First-principles data

r2SCAN+rVV10 predicts that La6P5F (#12) has a mean Bader basin volume (La) of 23.1 Å³, a mean Bader basin volume (P) of 31.8 Å³ and a mean Bader basin volume (F) of 17.4 Å³.
r2SCAN meta-GGA gives Ba3MoO6 (#12) a mean Bader basin volume (Ba) of 23.9 Å³, a mean Bader basin volume (Mo) of 8.4 Å³ and a mean Bader basin volume (O) of 14.8 Å³.
r2SCAN+rVV10 gives PbFCl-type EuIF a mean Bader basin volume (Eu) of 19.4 Å³, a mean Bader basin volume (I) of 44.6 Å³ and a mean Bader basin volume (F) of 13.3 Å³.
r2SCAN+rVV10 predicts that C14H10N2NiO4S4 (#2) has a mean Bader basin volume (N) of 12.8 Å³, a mean Bader basin volume (H) of 4.7 Å³, a mean Bader basin volume (Ni) of 13.0 Å³, a mean Bader basin volume (C) of 9.1 Å³, a mean Bader basin volume (O) of 17.1 Å³ and a mean Bader basin volume (S) of 25.5 Å³.